First-principles data

trigonal Ge23AsSi8 (space group P3m1, No. 156) was studied in DFT-LDA, where its calculated energy gap between occupied and unoccupied states equals 0.000 eV.

orthorhombic ZnSn2O5 (space group Cmcm, No. 63) was studied in MACE-MPA-0+D3(BJ) (machine-learned potential), where its average volume per atom equals 13 Å³/atom.

Within PBE+D4, an ultrathin sheet of orthorhombic Sb2Te3 (space group Pnma, No. 62) (2 layers) is found to have an electron affinity (EA) of 4.1 eV.

An ultrathin sheet of PdTa2S3Se3 was studied in GGA-PBEsol (remark: doubtful), where its electron work function equals 5.4 eV.

Within r²SCAN, the (110) surface of zinc-blende TiC (10.0 Å film) is found to have a calculated bandgap of 0.5 eV.

In3BN4 (space group P-43m) was studied in PET-MAD-S 1.6 (machine-learned potential), where its compression modulus equals 183 GPa.

Within r²SCAN, Ge_Sb in trigonal Ga2AsSb (space group P3m1, No. 156) (1 in 9) is found to have a cell length a of 4.130 angstrom, a lattice constant c of 6.876 angstrom, a mean distance between the dopant and its 4 nearest neighbours of 2.430 angstrom and a relative change in volume per atom of -1.781 %.

Within GGA-PBEsol, an ultrathin sheet of ZrSnTe10 (remark: doubtful: it includes the strain energy of another functional's geometry) is found to have a mixing energy relative to isostructural ZrTe5 and SnTe5 sheets of -3.155 meV per atom.

Within GGA-PBEsol, Bi substituting for Te in Pb2STe (space group R-3m) (1 in 7) (remark: doubtful) is found to have a total spin moment per cell of 0.924 Bohr magnetons and a largest atomic spin magnetic moment of 0.188 Bohr magnetons.

orthorhombic BaIn2Al2 (space group Imm2, No. 44) was studied in GGA-PBEsol, where its DOS within ~0.4 eV of E_F equals 0.295 states/eV per atom.

A neutral P vacancy in In4PAsSb2 (space group R3m) (32-atom cell) was studied in GGA-PBEsol, where its mean outward displacement of first-shell atoms from the defect site equals -0.295 angstrom and its largest atomic shift in the host crystal equals 1.244 angstrom.

A (111) film of Au (about 12 Å thick, with Ni for the outermost Au) was studied in GGA-PBE, where its electron work function equals 4.8 eV.

Within GGA-PBE, Se_Cl (next to 3 Ca and 3 Sr) in rhombohedral BaSrCa2N2Cl2 (space group R3m, No. 160) (1 in 8) is found to have a cell length a of 3.839 angstrom, a lattice constant c of 42.25 angstrom, a mean distance between the dopant and its 6 nearest neighbours of 3.009 angstrom and a relative change in volume per atom of 0.591 %.

Within GGA-PBEsol, the (100) surface of monoclinic TaAsP (space group C2/m, No. 12) (15.9 Å film) is found to have a surface energy per unit area of 1.8 J/m^2.

Within GGA-PBEsol, Si substituting for P in Ga2Al2N3P (space group P3m1) (1 in 4) is found to have a cell length a of 3.264 angstrom, a lattice constant c of 11.20 angstrom, a mean distance between the dopant and its 4 nearest neighbours of 2.338 angstrom and a relative change in volume per atom of -0.190 %.

L12 LaPb3 was studied in RPBE (remark: doubtful), where its ⟨v_F⟩ equals 4.956 10⁵ m/s.